| Compound | Theory | Remark | ΔE_seg (reference: most stable solute site in bulk Mo, negative = segregation favored) [eV] |
|---|---|---|---|
| C diffusion along the Σ = 5 symmetrical [001] tilt boundary on the (310) plane in body-centred cubic Mo | DFT (PBEsol) | the same calculation in r2SCAN missed its lab check | -2.35 |